crystal & symmetry & case & functional & ionisation energy [eV] \\
\hline
CdMgTe$_{4}$Zn$_{2}$(102) surface & I-42m, no. 121 & - & r2SCAN meta-GGA & 5.6 \\
Ge$_{5}$Te$_{6}$(010) surface & C2/m, no. 12 & - & r2SCAN meta-GGA & 4.6 \\
Ba$_{2}$N$_{3}$U(001) surface & Cmme, no. 67 & - & r2SCAN meta-GGA & 2.4 \\
BaO$_{7}$SrTa$_{2}$(001) surface & Immm, no. 71 & - & r2SCAN meta-GGA & 4.5 \\
Li2SiS3 & Cmc21 & (100) surface & r2SCAN+rVV10 & 6.1 \\
Be$_{2}$GeN$_{4}$Si(010) surface & Pc, no. 7 & - & r2SCAN+rVV10 & 5.8 \\
As$_{2}$MgO$_{6}$(10-12) surface & P-31m, no. 162 & - & r2SCAN meta-GGA & 7.7 \\
Gd$_{3}$O$_{6}$Y(21-34) surface & R-3, no. 148 & - & r2SCAN meta-GGA & 4.5 \\
BeHg$_{3}$Se$_{4}$(100) surface & P-43m, no. 215 & - & r2SCAN+rVV10 & 5.5 \\
Pb2PtO6 & Pnnm & (101) surface & r2SCAN meta-GGA & 6.6 \\
Bi$_{2}$Sr$_{2}$Te$_{5}$(0001) surface & P-3m1, no. 164 & - & r2SCAN+rVV10 & 6.0 \\
BiMnAlO5 & Pbam & (100) surface & r2SCAN+U & 5.5 \\